Computed values

Within r2SCAN+U shifted to the HSE06 gap, Na2InUBr8 (P2/m, #10) is found to have a zero-frequency electronic refractive index of 1.89, a high-frequency dielectric constant of 3.56, a refractive index at 589 nm of 1.88, a zero-frequency electronic birefringence Δn(0) of 0.107, a birefringence value (Δn) at λ = 589 nm of 0.100 and an optical absorption edge at 1 μm⁻¹ (direct transitions only) of 1.29 eV. Within r2SCAN+rVV10 shifted to the HSE06 gap, OsC3O3Cl2 (C2/m, #12) is found to have a zero-frequency electronic refractive index of 1.91, a high-frequency dielectric constant of 3.65, a refractive index at 589 nm of 1.96, a zero-frequency electronic birefringence Δn(0) of 0.083, a birefringence value (Δn) at λ = 589 nm of 0.105 and an Abbe number (νd) of 25.